Compound; Space group; Case; Method; Remark; Result
ZrMo2O8; C2/m; +1.6% uniaxial strain along [001]; r2SCAN+D3(BJ); -; "longest distance from O to its first shell of neighbours 1.794 Å; mean transverse strain -0.106 %"
tetragonal NaAlSe2; I4/mcm; -; DFT (PBEsol); -; calculated smallest direct gap 2.549 eV
orthorhombic HfZr2C2; Immm; -; DFT (r2SCAN); -; energy of formation -0.9 eV per atom
orthorhombic TaSnSi6C4Ge4; Amm2; -; rSCAN; -; calculated band gap 0.0 eV
C6H5BrN2; P-1; -; DFT-LDA; doubtful; hole mass (harmonic mean over directions) 3.656 m_e
tetragonal Ta3PdAu2; P4/mmm; -; DFT (r2SCAN); -; energy of formation -0.1 eV per atom
monoclinic CsBe2I5; C2; -; hybrid DFT (HSE06); -; calculated band gap 5.1 eV
Sn2NbPbO6; P4mm; -; MACE-MPA-0 (machine-learned potential); -; lowest optical phonon at the zone centre (negative if imaginary) -128.9 cm⁻¹
orthorhombic Cu2CoI4; Fmm2; (001)-plane biaxial strain: +1.5%; DFT (PBEsol); -; net moment 0.0 μB per atom
trigonal In2Se; P-3m1; -; hybrid DFT (HSE06); doubtful: it includes the strain energy of another functional's geometry; energy of formation -0.3 eV per atom
triclinic CH7Ga3O; P-1; -3.6% biaxial strain in (010), no Poisson relaxation; rVV10; doubtful; mean electron mass 1.13 electron masses
α-AgGaO2; -; uniaxial strain ∥ [0001]: +1.6%, transverse dimensions constant; WC; doubtful; hole mass (harmonic mean over directions) 0.703 m_e